crystal & symmetry & case & theory & remark & result & experiment \\
\hline
NbRuCu & P63/mmc & on the lattice of NbRuIr & LDA & - & D(E) averaged from about 0.2 eV below to about 0.2 eV above E_F 0.822 states/eV per atom & - \\
CuScSn & P63mc & - & MS2 & - & D(E) averaged from about 0.2 eV below to about 0.2 eV above E_F 0.186 states/eV per atom & - \\
MnNi2SnN & P4/mmm & - & r2SCAN+rVV10 & - & average volume per atom 12 Å³ per atom & - \\
Cs4SiGeS6 & Cm & - & r2SCAN+D3(BJ)-ATM & doubtful: it includes the strain energy of another functional's geometry & formation energy per atom -1.3 eV/atom & - \\
Sr2CN2BrI & Cm & - & DD-r2SCANH & - & calculated band gap 6.5 eV & - \\
ordered Ga0.2Al0.8N & Immm & - & r2SCAN & without LO-TO splitting & highest phonon wavenumber at q = 0 (without LO–TO splitting) 803 cm⁻¹ & - \\
TaNbV2C2 & P3m1 & - & r2SCAN-L & - & D(E) averaged from about 0.2 eV below to about 0.2 eV above E_F 0.402 states/eV per atom & - \\
Ti2Nb2N3 & C2/m & - & r2SCAN & - & calculated band gap 0.0 eV & - \\
Ta5Cr & P4/mmm & - & r2SCAN & - & D(E) averaged from about 0.2 eV below to about 0.2 eV above E_F 1.232 states/eV per atom & - \\
KLa2FeO6 & R-3 & - & PBEsol+DMFT & - & largest lasting magnetic moment of any d shell in the paramagnetic regime 2.879 Bohr magnetons; largest unscreened (instantaneous) d-shell local moment 3.142 Bohr magnetons & - \\
GaSnSb & P-3m1 & - & r2SCAN & - & average volume per atom 31 Å³ per atom & - \\
Cu2ZnPbSe4 & I-42m & - & HSE06 & - & calculated band gap 0.0 eV & - \\
In4GaP3Sb2 & R3m & at 8 GPa & SOGGA11 & without LO-TO splitting & highest phonon wavenumber at q = 0 (without LO–TO splitting) 349 cm⁻¹ & - \\
TiMoCo6 & P4/mmm & - & vdW-DF-cx & doubtful: it includes the strain energy of another functional's geometry & formation energy per atom -0.2 eV/atom & - \\
Pb2Zn2S3Te & Pm & - & SCAN+rVV10 & - & hole conductivity effective mass (directional harmonic mean) 0.773 m₀ & - \\
α-magnesium chloride & R-3m & +1.8% shear strain between [1-100] and [11-20] & SOGGA11-X & - & calculated band gap 8.9 eV & unstrained MgCl2 (R-3m): band gap = 9.2 eV \\
NaCrTiS4 & Cm & at 5 GPa & HSE06 & - & minimum optical phonon frequency ω_min at the Γ point (imaginary modes negative) 90.25 cm⁻¹ & - \\
HfSeH2 & R3m & - & mBEEF & - & average volume per atom 12 Å³ per atom & - \\
HfTi3 & Cmcm & - & HSE06 & - & calculated band gap 0.0 eV & - \\
Rh5Ni & P4/mmm & +2% uniaxial strain along [001], other dimensions held & r2SCAN & - & D(E) averaged from about 0.2 eV below to about 0.2 eV above E_F 1.413 states/eV per atom; energy relative to the unstrained structure 6.403 meV atom⁻¹; uniaxial stress (tension positive) 7.345 GPa & - \\
BeZnS2 & P3m1 & -1% uniaxial strain along [1-100] & PBEsol0 & - & calculated smallest valence-to-conduction band gap at the same k-point 4.986 eV & - \\
MoPt8 & I4/mmm & - & HSE06 & - & calculated band gap 0.0 eV & - \\
BAlPSb & R3m & - & LAK & - & hole conductivity effective mass (directional harmonic mean) 0.245 m₀ & - \\
ordered Al0.5Sc0.5N & C2/m & +3% biaxial strain in the (100) plane, other dimensions held & r2SCAN & without LO-TO splitting & highest phonon wavenumber at q = 0 (without LO–TO splitting) 732 cm⁻¹ & - \\
Al5Sb3Se3 & Pmm2 & - & PBE0 & - & calculated band gap 2.1 eV & - \\
ScZr2 & I4/mmm & - & vdW-DF2 & - & average volume per atom 24 Å³ per atom & - \\
ordered InP0.4Sb0.6 & R3m & - & PBEsol & - & average volume per atom 31 Å³ per atom & - \\
NbOsP & F-43m & - & GAM & - & isotropic shear modulus μ (Hill approximation) 74.91 GPa; E_Hill 201.3 GPa; elastic tensor component C11 279.6 GPa; elastic tensor component C12 182.2 GPa; elastic tensor component C44 100.0 GPa; Poisson's ratio (Voigt–Reuss–Hill average) 0.344 & - \\
AuPt3 & Pmmm & - & PBEsol & - & EPC constant λ 0.371; electronic mean free path ℓ at 300 K 7.337 nm & - \\
BaIr2Ru & R3m & on the lattice of BaIr2Ni & PBEsol & without LO-TO splitting & highest phonon wavenumber at q = 0 (without LO–TO splitting) 212 cm⁻¹ & - \\
magnesium selenide (MgSe) & P42/mnm & +1.6% biaxial strain in the (100) plane, other dimensions held & r2SCAN+D3(BJ) & - & calculated band gap 3.2 eV & unstrained MgSe (zinc blende, F-43m): band gap = 4.05 eV (300 K) \\
ordered KSe0.5S0.5 & P63mc & +1.5% biaxial strain in the (0001) plane & r2SCAN & - & static k value 7 & - \\